Calculated properties

[r2SCAN meta-GGA] N4TaUZr2 (P3m1) (remark: the magnetic order is undecided): magnetization M = 0.00 μ_B/atom
[r2SCAN+rVV10] F2O4Pb2S (C2/c): magnetization M = 0.00 μ_B/atom
[r2SCAN+rVV10] Ni6Rb3S8 (Amm2) (remark: the magnetic order is undecided): magnetization M = 0.05 μ_B/atom
[DFT (PBE)] B6Co2Y (Cmmm): magnetization M = 0.06 μ_B/atom